Calculated properties

diamond-cubic Ge (Fd-3m), As on Ge's site next to Sb on Ge's site, at the measured lattice, charge 0, atom: Sb with 3 Ge at 2.62 to 2.63 Å, part of the defect by DFT-r2SCAN -> QTAIM atomic charge of Sb in the ground state 0.05 e
orthorhombic dimolybdenum carbide (Pbcn), Sb in an interstitial position by DFT-r2SCAN -> q<sub>Bader</sub>(Sb) -0.27 e, Sb magnetic moment 0 μB, V<sub>rel</sub> 23.2 Å³, shortest Sb-Mo interatomic distance 2.46 Å, shortest Sb-C interatomic distance 2.84 Å
hexagonal zirconium diboride (P6/mmm), Sb diffusion by exchange with a vacancy, occupying the Zr lattice site, associated with a missing Zr atom by DFT-r2SCAN -> QTAIM charge of Sb in the ground-state configuration 0.78 e, μ(Sb) in the lowest-energy state 0 μB, ground-state relaxation volume 0.4 Å³, d<sub>min</sub>(Sb-B) in the lowest-energy configuration 2.39 Å, d<sub>min</sub>(Sb-Zr) in the lowest-energy configuration 2.94 Å
cubic hafnium carbide (Fm-3m), Sb diffusion by exchange with a vacancy, occupying the C lattice site, associated with a missing C atom by DFT-r2SCAN -> Bader charge on Sb at the saddle point -0.58 e, Sb magnetic moment at the saddle point 0 μB, relaxation volume ΔV<sub>rel</sub> at the transition state 29.2 Å³, d<sub>min</sub>(Sb-C) at the TS 2.11 Å, d<sub>min</sub>(Sb-Hf) at the TS 2.59 Å
Sb interstitial in a-Ni<sub>55</sub>W<sub>45</sub>, geometry-optimized from the largest cavities, site average by DFT-r2SCAN (remark: a learned potential made the glass) -> Bader partial charge of antimony at rest, not at the saddle point -0.08 e, V<sub>Bader</sub>(Sb) at the energy minimum 17.6 Å³, Sb magnetic moment at the energy minimum 0 μB, first-neighbour distance of the Sb atom at its local energy minimum 2.44 Å
Sb interstitial in a-Ni<sub>50</sub>Ta<sub>50</sub>, geometry-optimized from the largest cavities, site average by DFT-r2SCAN (remark: a learned potential made the glass) -> atoms-in-molecules (AIM) charge on Sb at the saddle of the easiest diffusion jump -0.51 e, V<sub>Bader</sub>(Sb) at the lowest-barrier saddle point 20.9 Å³, local magnetic moment of Sb at the transition state of the lowest-barrier jump 0 μB, distance between Sb and the closest neighboring atom at the saddle point of the lowest-barrier jump 2.39 Å
α-cristobalite SiO<sub>2</sub>(101) surface with 4.9 single silanol groups per nm², Sb atom (in C6H18ClGaSbSi2; bonded to Ga and 2 Si) of the adsorbed product of the step O-GaCl2* + Sb(SiMe3)3 → O-GaCl(Sb(SiMe3)2)* + SiMe3Cl (earlier: GaCl3 monomer binds at O-H and loses Cl as HCl), θ = 0.61 nm⁻² by r2SCAN on r2SCAN+rVV10 geometries (remark: the product may have lower forms; less sure, as electrons probably drifted into a level that the hole pulls down) -> Bader charge of Sb with the core hole (hole charge included) -0.61 e, extra electrons in the adsorbate's Bader volumes with the core hole relative to the ground state (overestimate of charge transfer) 0.15
tetragonal iridium oxide (P4<sub>2</sub>/mnm), one excess Sb atom, kick-out configuration on an Ir site by DFT-r2SCAN -> q<sub>Bader</sub>(Sb) 3.05 e, Sb magnetic moment 0 μB, V<sub>rel</sub> 15.1 Å³, shortest Sb-O interatomic distance 1.97 Å
Sb interstitial in a-WSi<sub>2</sub>, geometry-optimized from the largest cavities, site average by DFT-r2SCAN (remark: a learned potential made the glass) -> atoms-in-molecules (AIM) charge on Sb at the saddle of the easiest diffusion jump -0.05 e, V<sub>Bader</sub>(Sb) at the lowest-barrier saddle point 20.8 Å³, local magnetic moment of Sb at the transition state of the lowest-barrier jump 0 μB, distance between Sb and the closest neighboring atom at the saddle point of the lowest-barrier jump 2.58 Å
cubic IrAl (Pm-3m), Sb diffusion by exchange with a vacancy, occupying the Ir lattice site, associated with a missing Ir atom by DFT-r2SCAN -> QTAIM charge of Sb in the ground-state configuration -0.52 e, μ(Sb) in the lowest-energy state 0 μB, ground-state relaxation volume 6.1 Å³, d<sub>min</sub>(Sb-Al) in the lowest-energy configuration 2.67 Å, d<sub>min</sub>(Sb-Ir) in the lowest-energy configuration 2.83 Å